Simulation summary

We ran HSE06 on Mn2N8NiSr8 (C2/m, #12) and found that its calculated band gap is 0.83 eV.

We ran r2SCAN on Ta2GeB (P63/mmc) and found that its electrons per atom (filled shells, Ta 5d) is 4.0, its band centre from the Fermi level (filled shells, Ta 5d) is -3.08 eV, its electrons per atom (filled shells, Ge 4s) is 1.4, its band centre from the Fermi level (filled shells, Ge 4s) is -9.02 eV, its electrons per atom (filled shells, Ge 4p) is 2.8 and its band centre from the Fermi level (filled shells, Ge 4p) is -3.29 eV.

When O6PbRe2 (R-3m, #166) is calculated with HSE06, the calculated band gap is 0.00 eV.

We ran HSE06 on Co9Cu3O16 (C222, #21) and found that its calculated band gap is 2.46 eV.